First-principles data

RhCoV2 (space group P4/mmm, tetragonal) was studied in DFT (r2SCAN), where its average Bader volume per V atom equals 10.0 Å³, its average Bader volume per Co atom equals 13.0 Å³ and its average Bader volume per Rh atom equals 17.4 Å³.
Within r2SCAN+rVV10, Er4Sb3 (space group I-43d, cubic) is found to have a V/N of 26.3 Å³/atom.
Within r2SCAN+rVV10, SbAsO4 (space group P21/m, monoclinic) is found to have a b-axis hole effective mass of 0.48 m_e, a hole band mass in a direction inclined at 4° to [001] of 1.2 m_e and a valence-band hole effective mass at an angle of 4° to the reciprocal axis a* of 8.0 m_e.
Within r2SCAN+rVV10, TaRb2SBr5 (space group I4mm, tetragonal) is found to have an energy spacing of the two uppermost valence bands of 0.00 eV.
Within DFT (r2SCAN), Ga4Nb2Y (space group I4/mmm, tetragonal) is found to have an electric field gradient Vzz at Y of 6.85 ×10²¹ V/m², an EFG asymmetry parameter η at the Y site of 0.00, an electric field gradient Vzz at Nb of -9.17 ×10²¹ V/m², an EFG asymmetry parameter η at the Nb site of 0.00, a Nb NQCC (absolute value) of 71.0 MHz and a highest zero-field quadrupole resonance frequency of the Nb nuclei of 11.8 MHz.
Within DFT (r2SCAN), Ir3CoSi2 (space group Pmc21, orthorhombic) is found to have a highest spin moment in any atom-centred sphere of 1.55 Bohr magnetons and an E(best non-AM order) − E(best AM order) of -105 meV per magnetic atom.
Within DFT (r2SCAN), Cu8Ge (space group I4/mmm) (remark: metallic, and in good metals electrons carry most of the heat) is found to have a ratio of bulk modulus to shear modulus of 3.27, a vl of 4.92 km/s, a transverse speed of sound of 2.29 km/s, a Debye-averaged speed of sound of 2.58 km/s, a Debye temperature (ΘD) of 337 K and a κph,min of 1.0 W m-1 K-1.
Ag2ReBr6 (space group R-3) was studied in r2SCAN+rVV10, where its electron density-of-states effective mass equals 5.4 m_e, its CB effective density of states at 300 K equals 3.1e+20 cm⁻³, its energy difference from the first conduction band to the next with the same spin equals 0.07 eV, its valence-band hole effective mass equals 3.0 m_e, its DOS effective mass m*_DOS (holes) equals 5.9 m_e and its VB effective density of states at 300 K equals 3.6e+20 cm⁻³.